Calculated properties

At the PET-OMat-S (machine-learned potential) level, Cs2K2Mg4SbAs3 (I4mm) shows a formation energy per atom of -0.63 eV atom⁻¹.
According to HSE06, ZrZnGe2 (P4/nmm) has a formation energy per atom of -0.49 eV atom⁻¹.
According to r2SCAN, WPd3In2 (P4/mmm) has a formation energy per atom of -0.22 eV atom⁻¹.
At the PBEsol level, Ag2CaSiTe4 (I-42m) shows a formation energy per atom of -0.37 eV atom⁻¹.
At the LAK level, HfV3S6 (R-3) (remark: doubtful: it includes the strain energy of another functional's geometry) shows a formation energy per atom of -1.11 eV atom⁻¹.
According to HSE06, Zn2C (P63/mmc) (remark: doubtful: it includes the strain energy of another functional's geometry) has a formation energy per atom of 1.02 eV atom⁻¹.
At the r2SCAN level, Hf2NbSi (P4/mmm) shows a formation energy per atom of -0.36 eV atom⁻¹.
According to PET-OMat-S (machine-learned potential), KMnSe2 (I-4m2) has a formation energy per atom of -0.71 eV atom⁻¹.
At the PBEsol level, Hf2Rh6C (Fm-3m) shows a formation energy per atom of -0.75 eV atom⁻¹.
According to PBEsol, YScCu2O2S2 (P4mm) has a formation energy per atom of -2.03 eV atom⁻¹.
According to PBEsol, Hf3Au6Zn2Ga (Immm) has a formation energy per atom of -0.46 eV atom⁻¹.
According to HSE06, Ca3Al (P-6m2) has a formation energy per atom of 0.06 eV atom⁻¹.
According to LDA, SrNa2SiTe4 (I-42m) (remark: doubtful: it includes the strain energy of another functional's geometry) has a formation energy per atom of -0.76 eV atom⁻¹.
At the r2SCAN level, Ga5Al3N6As2 (P3m1) shows a formation energy per atom of -0.56 eV atom⁻¹.
According to SevenNet-l3i5 (machine-learned potential), HgSnCl6 (R-3) has a formation energy per atom of -0.77 eV atom⁻¹.
At the PBEsol level, Sb3Al2P3As2 (Imm2) shows a formation energy per atom of 0.05 eV atom⁻¹.
At the optB88-vdW level, Sc3N2S (Immm) (remark: doubtful: it includes the strain energy of another functional's geometry) shows a formation energy per atom of -2.05 eV atom⁻¹.
At the TM level, AgCuIn (I4mm) shows a formation energy per atom of 0.01 eV atom⁻¹.
At the PET-OMat-S (machine-learned potential) level, B2Al4AsSb5 (P3m1) shows a formation energy per atom of 0.13 eV atom⁻¹.
At the r2SCAN level, Al3PAs2 (I4/mmm) shows a formation energy per atom of -0.29 eV atom⁻¹.
According to MACE-MPA-0 (machine-learned potential), LuH2S2Cl (P21/m) (remark: doubtful: it relaxed to a cell whose proportions differ from the given one's by over 8%) has a formation energy per atom of -1.20 eV atom⁻¹.
At the LDA level, BaAuSn (P63/mmc) shows a formation energy per atom of -0.72 eV atom⁻¹.
At the PET-OMat-S (machine-learned potential) level, Ga2GeTe (I-42d) shows a formation energy per atom of -0.19 eV atom⁻¹.
According to vdW-DF3-opt2, Ti2GeC (R-3m) has a formation energy per atom of -0.84 eV atom⁻¹.
At the r2SCAN level, SrAg5 (F-43m) shows a formation energy per atom of -0.15 eV atom⁻¹.
At the SevenNet-l3i5 (machine-learned potential) level, Sc6O (P-31m) shows a formation energy per atom of -0.96 eV atom⁻¹.
At the HSE06 level, GaAl2As2Sb (Pm) shows a formation energy per atom of -0.46 eV atom⁻¹.
At the PET-MAD-S 1.6 (machine-learned potential) level, WAu2Ag (P4/mmm) shows a formation energy per atom of 0.22 eV atom⁻¹.
According to PBEsol, Cu3AsTe2Se2 (C2) has a formation energy per atom of -0.05 eV atom⁻¹.
According to r2SCAN, Ba4PN (P2/m) has a formation energy per atom of -0.76 eV atom⁻¹.
At the HSE06 level, Pb5SnTe6 (C2/m) (remark: doubtful: it includes the strain energy of another functional's geometry) shows a formation energy per atom of -0.44 eV atom⁻¹.
According to MS-B86bl, Au2Al (P63/mmc) has a formation energy per atom of -0.30 eV atom⁻¹. As measured, Au2Al (phase not stated) has a formation enthalpy of -25 kcal/mol (298 K).